Simulation summary

Crystal & System & Functional & Remark & Electronic reaction energy [eV] & Reaction free energy with each gas at 1 bar (200 °C) [eV] & Reaction free energy with each gas at 1 bar (300 °C) [eV] & Reaction free energy with each gas at 1 bar (400 °C) [eV] \\
\hline
reaction Rh(acac)(cod)(g) + 11 O2(g) → Rh(s) + 11 CO2(g) + 2 CO(g) + 19/2 H2(g) & acac: acetylacetonate, cod: 1,5-cyclooctadiene & optB88-vdW//rev-vdW-DF2 & this method missed its lab check, putting depositions too far uphill & -39.95 & -47.95 & -49.27 & -50.62 \\
the reaction 3 Ir(acac)3(g) + 1/2 Si2Cl6(g) + 15 H2(g) → Ir3Si(s) + 9 CH3CHCH2(g) + 9 CH2CO(g) + 3 HCl(g) + 9 H2O(g) & acac: acetylacetonate & RPBE//rev-vdW-DF2 & this method missed its lab check, putting depositions too far uphill & 2.78 & -8.69 & -11.21 & -13.65 \\
reaction TaCp(CO)4(g) + 5/3 [AlH(CH3)2]3(g) → Al3Ta(s) + 2 Al(CH3)3(g) + CpH(g) + 4 CO(g) + 4 CH4(g) & - & RPBE//rev-vdW-DF2 & this method missed its lab check, putting depositions too far uphill & 0.81 & -4.43 & -5.51 & -6.55 \\
the reaction Co(acac)2(g) + SiHCl3(g) + 2 H2(g) → CoSi(s) + 2 CH3CCH(g) + C2H4(g) + 2 CO(g) + 3 HCl(g) + 2 H2O(g) & acac: acetylacetonate & RPBE//rev-vdW-DF2 & this method missed its lab check, putting depositions too far uphill & 5.78 & 0.76 & -0.22 & -1.18 \\